Crystal & Case & Theory & Remark & Difference in gas-referenced transition-state energy between the covered and clean surfaces (covered − clean) [eV] \\
\hline
reaction Ru(chd)(CO)3* + O* → Ru(cyclo[CH2CHCHCHCHCH])(CO)3* + OH* on Ru(0001) precovered with 5.0 O per nm² & 1.59 nm² cell, chd: 1,3-cyclohexadiene & r2SCAN+rVV10//rev-vdW-DF2 & the same calculation in rev-vdW-DF2 missed its lab check on clean surfaces' barriers; the clean surface's cell may differ in width & 1.19 \\